Simulation summary

[r2SCAN+rVV10] Hg4TeSeS2 (I-42m), (0 0 1)-oriented surface: E_surf = 0.25 J/m^2
[r²SCAN] ZnCrO4 (Cmcm), (1 1 2)-oriented surface, no spin: E_surf = 0.45 J/m^2